First-principles data

| formula | space group | case | method | remark | ⁶⁹Ga principal hyperfine coupling constant (smallest in magnitude) [MHz] | gallium-69 hyperfine parameter along the principal axis of second-strongest coupling [MHz] | largest-magnitude principal value of the ⁶⁹Ga hyperfine tensor [MHz] |
|---|---|---|---|---|---|---|---|
| wurtzite GaN | P63mc | Mn on Ga's site next to interstitial F, charge +2, spin 1/2, about Cs symmetry, nucleus: Ga with 4 N at 1.90 to 2.03 Å, 3.51 Å from the atom with the most spin | hybrid DFT (HSE06) | may be spin-contaminated; the isotropic part lacks core polarization | 42.4 | 47.4 | 48.2 |
| zinc-blende gallium arsenide | No. 216 | complex formed by tellurium on the arsenic site and a gallium-site vacancy, charge -1, spin 1/2, about Cs symmetry, nucleus: Ga with 4 As at 2.45 to 2.48 Å, 2.45 Å from the atom with the most spin, mean of 2 alike | hybrid DFT (HSE06) | sensitive to the k-mesh; the isotropic part lacks core polarization | -27.4 | -43.9 | -47.5 |